Computed values

Calculations on P21/c HfO2(10-1)/Pmn21 Ag3PS4(110) with r2SCAN+rVV10 yield a work of separation of 0.612 J/m², a shortest distance across of 2.28 Å and an interface dipole of -0.479 eV.

Calculations on Pnnm RuSb2(010) on Fm-3m BaO(100) with r2SCAN+rVV10 with HSE06 band edges yield a valence offset (film less substrate) of 0.198 eV and a conduction offset (film less substrate) of -2.51 eV.